DFT results

Within HSE06, BaSeCl (space group Immm) is found to have a mass density of 4.075 g/cm^3, a mean distance to the closest neighbouring atom of 2.882 angstrom, a lattice parameter along the a axis of 4.616 angstrom, a cell length b of 5.842 angstrom, a c of 15.22 angstrom and an average distance from the Cl site to its 4 nearest neighbors of 3.153 angstrom.

Within MACE-MPA-0 (machine-learned potential), TaNbInSi (space group P-3m1) (remark: without LO-TO splitting) is found to have a top zone-centre optical mode of 387 1/cm.

Within r2SCAN+rVV10, PICl6 (space group P-421m) is found to have a conduction-band effective mass of 2.88 m_0.

InS (indium(II) sulfide) (space group Pnnm) was studied in PBEsol (remark: doubtful: it relaxed to a cell whose proportions differ from the given one's by over 8%), where its computed energy gap equals 0.8 eV. Experiment gives it a band gap of 2.07 eV (orthorhombic, 4.2 K).

Ni2AgS4 (space group P2/m) (biaxially strained by -2.4% in the (001) plane) was studied in PBEsol, where its density of states N(E) averaged over approximately EF ± 0.4 eV equals 0.431 states/eV per atom, its energy relative to the unstrained structure equals 6.808 meV per atom and its mean in-plane stress (negative in compression) equals -2.654 GPa.

Zn6MnO8 (space group Fm-3m) was studied in PBEsol+DMFT, where its maximum dynamically screened moment of a d shell in the paramagnetic state equals 2.987 μ_B and its maximum short-time (τ = 0) d-shell moment equals 3.178 μ_B.

Within SevenNet-l3i5 (machine-learned potential), Mg3HgZn4Se8 (space group P3m1) is found to have an atomic volume of 26 A^3/atom.

Within HSE06, R-phase bismuth iron oxide (biaxially strained by +2% in the (11-20) plane) is found to have an out-of-plane strain normal to (11-20) of -1.134 %.

Within PET-OMat-S (machine-learned potential), AgCuAl3 (space group Imm2) is found to have a lowest ω_opt(Γ) (< 0 if imaginary) of 75.50 1/cm.

La4SnPTe2 (space group P2/m) was studied in r2SCAN, where its average distance from the P site to its 6 nearest neighbors equals 3.078 angstrom.

Hg2Cd3Se5 (space group R3m) was studied in PBEsol, where its atomic volume equals 29 A^3/atom.

Within WC, BaCo2Pb2 (space group I4/mmm) is found to have a density of states N(E) averaged over approximately EF ± 0.2 eV of 0.819 states/eV per atom, a spin polarisation near the Fermi level of -9.16 % and a maximum local spin moment of 0.636 μ_B.

Within r2SCAN, Pt2NiAl3 (space group P-4m2) (at 8 GPa) is found to have a ΔV/V of -4.702 %.

Within PET-OMat-S (machine-learned potential), TiW2NiSi4 (space group Pm) (remark: doubtful: it relaxed to a cell whose proportions differ from the given one's by over 8%) is found to have a heat of formation of -0.2 eV atom⁻¹.

Within PBEsol, YTi2N3 (space group I4/mmm) (constrained to the YZr2N3 lattice) is found to have a density of states N(E) averaged over approximately EF ± 0.2 eV of 0.456 states/eV per atom.

Sc3CuAu (space group P2/m) was studied in PBEsol, where its atomic volume equals 20 A^3/atom.